Calculated properties

Calculations on Ir replacing Co (Ir_Co) (next to 4 Co, 4 Ru and 4 Ta) in Co3 Ru3 Ta2 [P-4m2, No. 115] (1 out of 12) with r²SCAN yield an a-axis length of 3.772 angstrom, a unit cell dimension c of 7.480 angstrom, a mean distance between the dopant and its 12 nearest neighbours of 2.672 angstrom and a ΔV_atom/V_atom of 1.037 %. With r²SCAN, we obtain for Ni substituting for Ge in WGe2 [I4/mmm] (25% Ni) an a-axis length of 3.255 angstrom, a unit cell dimension c of 8.219 angstrom, a mean distance between the dopant and its 10 nearest neighbours of 2.684 angstrom and a ΔV_atom/V_atom of -3.628 %.